Computed values

[DD-PBE0 on HSE06 geometries] 4H-SiC, phosphorus dopant on a silicon site next to a vacancy on the carbon sublattice, 4H polytype, charge +2, spin 1/2, on the quasi-cubic site of C and the quasi-cubic site of Si, about C3v symmetry, nucleus: Si with 4 C at 1.88 to 1.89 Å, 4.43 Å from the atom with the most spin, mean of 3 alike (remark: the isotropic part lacks core polarization): Si-29 contact hyperfine constant = -6.30 MHz, ²⁹Si anisotropic HFCC A_aniso (A∥ = A_iso + 2A_aniso) = -0.31 MHz
[r2SCAN] amorphous oxide with a metal composition of In:Ga:Zn = 1:2:1, O atom (bonded to 1 In, 1 Ga and 2 Zn at 1.88 to 2.35 Å), defect-free, quenched sample 3 (remark: such values missed their lab check; a learned potential made the glass): electric quadrupole coupling constant C_Q of the O-17 nucleus = 1.60 MHz, EFG tensor asymmetry = 0.78
[r²SCAN+rVV10] one He atom on free-standing monolayer 1T-HfS2 with one S vacancy in the upper face, in its physisorption well on the upper side: height above the sheet's mid-plane = 2.93 Å, lateral distance d_lat to the centre of the defect = 0.01 Å, He Bader charge = -0.01 e, smallest separation between the guest helium and any sulfur atom of the host sheet = 3.85 Å, smallest separation between the guest helium and any hafnium atom of the host sheet = 3.93 Å, maximum atomic displacement in the sheet = 0.00 Å
[ωB97M-V//ωB97X-D3(BJ)] gaseous CuBr, name: copper monobromide: Br 4p weight in the hole orbital created by vertical ionization = 85 %, Cu 3d weight in the hole orbital created by vertical ionization = 14 %, r_rms (ionized orbital, vertical ionization) = 1.5 Å
[ωB97M-V//ωB97X-D3(BJ)] gas-phase ligand-exchange reaction Ti(CH3)Cl3 + BH3 → TiH(CH3)Cl2 + BH2Cl (remark: not checked against measurements): enthalpy change from reactants to products at 298 K = 83.9 kJ mol⁻¹, Gibbs free energy of reaction at 100 °C and 1 bar = 72.2 kJ mol⁻¹, Gibbs free energy of reaction at 200 °C and 1 bar = 69.2 kJ mol⁻¹, Gibbs free energy of reaction at 300 °C and 1 bar = 66.2 kJ mol⁻¹, Gibbs free energy of reaction at 400 °C and 1 bar = 63.2 kJ mol⁻¹
[HSE06] Al-doped HfO2/SiO2 dielectric stack on the (001) surface of silicon, Si atom (bonded to 3 Si at 2.32 to 2.38 Å; 0.0 Å from the defect's centre; 0.7 Å into the Si from the Si/SiO2 interface at the channel's upper face) at a Si dangling bond (backed by three Si) (charge 0; spin moment 1 μB; 0.7 Å into the Si from the Si/SiO2 interface at the channel's upper face) in a stack (remark: one small model of the interface): ground-state IAO charge of Si = -0.04 e
[TASK on r²SCAN geometries] 4H-SiC (P63mc) with a substitutional Al concentration of 1.3×10²¹/cm³ (2.78% of Si lattice sites), periodic array of neutral dopants, site beside 4 C (hexagonal), at the undoped r2SCAN lattice, site symmetry 3m, no spin-orbit coupling (remark: the same calculation in HSE06 missed its lab check; another form is close in energy, and other methods may prefer it): hole effective mass from the plasma frequency = 1.10 m_0, ωp (unscreened) = 1.30 eV
[LC-ωPBE-D3(BJ)/SMD//B3LYP-D4 with no outer waters] aqueous conversion of [Cr(C3H2O4)(H2O)4]⁺ (octahedral, quartet, ligand bound by 2 carboxyl O) to [Cr(C3H3O4)(OH)(H2O)4]⁺ (octahedral, quartet, ligand bound by 1 carboxyl O, protonated at carboxyl O), balanced by liquid water; ligand, in any protonation state: malonate (remark: not checked against measurements): standard-state Gibbs free energy change (25 °C) = 38.3 kJ mol⁻¹
[r²SCAN+rVV10//rev-vdW-DF2] EtCp-covered Ir(211), 1.82 nm² cell (remark: not checked against measurements): E_f per adsorbate at 0.5 nm⁻² (average, referenced to CH4(g) and H2(g)) = 4.58 eV, E_f per adsorbate at 1.1 nm⁻² (average, referenced to CH4(g) and H2(g)) = 4.61 eV, E_f per adsorbate at 1.6 nm⁻² (average, referenced to CH4(g) and H2(g)) = 4.73 eV, E_f per adsorbate at 2.2 nm⁻² (average, referenced to CH4(g) and H2(g)) = 4.82 eV, E_f per adsorbate at 2.7 nm⁻² (average, referenced to CH4(g) and H2(g)) = 5.35 eV, E_f per adsorbate at 3.3 nm⁻² (average, referenced to CH4(g) and H2(g)) = 5.80 eV
[r2SCAN] wurtzite AlN [P63mc], C on Al's site, in its lowest form at each charge (remark: not checked against measurements): lowest of the three principal elastic dipole components, charge +1, Fermi level pinned to the VBM (positive = lattice dilation) = -19.7 eV, elastic dipole P_mid (intermediate eigenvalue, positive for outward expansion of the crystal), charge +1, EF = VBM = -19.7 eV, largest elastic dipole eigenvalue at charge +1, Fermi energy at the valence-band maximum (positive if the lattice expands) = -9.4 eV
[HSE06 (partly with r²SCAN force constants) + T-matrix and Boltzmann transport] corundum (Al2O3), manganese dopant on an aluminum site, charge +1, 3 unpaired electrons, no free-carrier scattering, 1e20 defects/cm³, averaged over directions (remark: the same calculation in r2SCAN missed its lab check on dopants that give free carriers; the defect's scattering is probably a little low; leaves out scattering by the defect's spin or reorientation): kL (T = 300 K, boundary scattering length 20 nm) = 12.0 W/(m·K), kL (T = 300 K, boundary scattering length 100 nm) = 19.8 W/(m·K), kL (T = 300 K, boundary scattering length 1000 nm) = 29.1 W/(m·K)
[r²SCAN+rVV10] MoO2Cl2 on the fluorinated (111) surface of bixbyite In2O3 carrying 3.4 bridging F atoms per nm², coverage 0.56 per nm², intact (remark: a bond of the surface opens): net Bader charge of the adsorbate = -0.03 e, adsorption-induced change in vacuum level, ΔE_vac = 0.33 eV